Crystal & Symmetry & Functional & Result \\
\hline
Mg13Cd2Zn3Ni3O21 & Cm & r²SCAN+U & E(lowest collinear) − E(spin spiral) 1.0 meV per magnetic atom; spin-spiral rotation angle per unit length 245 ° per nm; spin-spiral period length 2π/q 15 Å; angle away from parallel or antiparallel alignment for the spiral's nearest rotating spins 76 deg \\
Mn6Si2B & P-62m & DFT (r2SCAN) & E(lowest collinear) − E(spin spiral) 20.9 meV per magnetic atom \\
Ca2 H1 Mn2 P3 & Cmcm & DFT (r2SCAN) & E(lowest collinear) − E(spin spiral) 16.8 meV per magnetic atom; spin-spiral rotation angle per unit length 268 ° per nm; spin-spiral period length 2π/q 13 Å; angle away from parallel or antiparallel alignment for the spiral's nearest rotating spins 62 deg \\
Bi1 Cu3 F11 Fr2 & Cm & r²SCAN+U & E(lowest collinear) − E(spin spiral) 1.3 meV per magnetic atom; angle away from parallel or antiparallel alignment for the spiral's nearest rotating spins 73 deg \\
Li1 Te4 V3 & P6_3/mmc & r²SCAN+rVV10 & E(lowest collinear) − E(spin spiral) 0.0 meV per magnetic atom; spin-spiral rotation angle per unit length 0 ° per nm; angle away from parallel or antiparallel alignment for the spiral's nearest rotating spins 0.00 deg \\
Mn2Ir & Cmcm & DFT (r2SCAN) & E(lowest collinear) − E(spin spiral) 13.4 meV per magnetic atom; spin-spiral rotation angle per unit length 147 ° per nm; spin-spiral period length 2π/q 25 Å; angle away from parallel or antiparallel alignment for the spiral's nearest rotating spins 42 deg \\
Mn2 O9 W2 & C2/c & DFT (r2SCAN) & E(lowest collinear) − E(spin spiral) 0.0 meV per magnetic atom; spin-spiral rotation angle per unit length 0 ° per nm; angle away from parallel or antiparallel alignment for the spiral's nearest rotating spins 0.00 deg \\
Bi3 O12 Ru1 Sr2 & C2 & DFT (r2SCAN) & E(lowest collinear) − E(spin spiral) 2.7 meV per magnetic atom; spin-spiral rotation angle per unit length 273 ° per nm; spin-spiral period length 2π/q 13 Å; angle away from parallel or antiparallel alignment for the spiral's nearest rotating spins 72 deg \\
Sc2Cr3S12 & C2/m & DFT (r2SCAN) & E(lowest collinear) − E(spin spiral) 0.0 meV per magnetic atom; spin-spiral rotation angle per unit length 0 ° per nm; angle away from parallel or antiparallel alignment for the spiral's nearest rotating spins 0.00 deg \\
Cd1 Fe2 Mo2 O10 & P2_1/c & r²SCAN+U & E(lowest collinear) − E(spin spiral) 1.5 meV per magnetic atom; spin-spiral rotation angle per unit length 199 ° per nm; spin-spiral period length 2π/q 18 Å; angle away from parallel or antiparallel alignment for the spiral's nearest rotating spins 69 deg \\
kagome-staircase nickel orthovanadate & - & r²SCAN+U & E(lowest collinear) − E(spin spiral) 0.0 meV per magnetic atom; angle away from parallel or antiparallel alignment for the spiral's nearest rotating spins 0.00 deg; spin-spiral rotation angle per unit length 0 ° per nm \\
Ca1 Mg12 O18 V5 & Cm & r²SCAN+U & E(lowest collinear) − E(spin spiral) 6.7 meV per magnetic atom \\